First-principles data

According to r2SCAN on r2SCAN+rVV10 geometries, a vacuum-separated Hf<sub>0.5</sub>Zr<sub>0.5</sub>O<sub>2</sub> (111) slab containing 5 cation planes and constructed from the non-centrosymmetric orthorhombic structure (space group Pca2_1) (peroxo species formed by adding 4 O to each surface of a 45 Å² cell, c-axis polarization, Hf and Zr occupying alternate cation planes) (remark: not checked against measurements; includes the effect of the field from its faces' net charge) has a surface excess energy per unit area relative to the parent crystal and gaseous O<sub>2</sub> at 0 K, averaged over both sides of 2.180 J m⁻², a relative energy (references: bulk monoclinic P21/c and free O<sub>2</sub>, 0 K) of 672.1 meV per cation and an E<sub>ads</sub> per O bound as peroxide (vs. bare film + O<sub>2</sub>, negative if favorable) of 0.543 eV.